DFT results

Formula, Symmetry, Case, Functional, Result
RbMoTeO6, P312, -1% uniaxial strain along [0001], WC, density of electronic states g(E) within roughly 0.2 eV on either side of the Fermi level 0.207 states/eV per atom
Au4Bi2PSb, "I-4, tetragonal", -, r2SCAN, density of electronic states g(E) within roughly 0.2 eV on either side of the Fermi level 0.469 states/eV per atom
silicon (Si), "Cmcm, orthorhombic", -, HSE06, density of electronic states g(E) within roughly 0.2 eV on either side of the Fermi level 0.329 states/eV per atom; Fermi velocity averaged over the Fermi surface 16.73 10⁵ m/s
nickel germanide (NiGe), "P4/nmm, tetragonal", "under biaxial strain of -4.5% in the (110) plane, other dimensions fixed", rVV10, density of electronic states g(E) within roughly 0.2 eV on either side of the Fermi level 0.334 states/eV per atom; Fermi velocity averaged over the Fermi surface 5.519 10⁵ m/s; ΔE vs. the undeformed cell 67.89 meV/atom; average in-plane stress (tensile positive) -20.25 GPa
GeNi2Ru2Si3Sr2, "C2, monoclinic", "under biaxial strain of +1.5% in the (001) plane, other dimensions fixed", PBEsol, density of electronic states g(E) within roughly 0.2 eV on either side of the Fermi level 0.414 states/eV per atom; ΔE vs. the undeformed cell 5.312 meV/atom; average in-plane stress (tensile positive) 3.100 GPa
tungsten palladium silicide W4PdSi5, "P4/mmm, tetragonal", -, HSE06, density of electronic states g(E) within roughly 0.2 eV on either side of the Fermi level 0.517 states/eV per atom
Ta2NiIrPt2Zn2, C222, "+1.6% biaxial strain in the (001) plane, other dimensions held", SOGGA, density of electronic states g(E) within roughly 0.2 eV on either side of the Fermi level 0.622 states/eV per atom; ΔE vs. the undeformed cell 12.72 meV/atom; average in-plane stress (tensile positive) 8.722 GPa
intermetallic YHfNi4Ga2, "P-6m2, hexagonal", -, SOGGA, density of electronic states g(E) within roughly 0.2 eV on either side of the Fermi level 0.648 states/eV per atom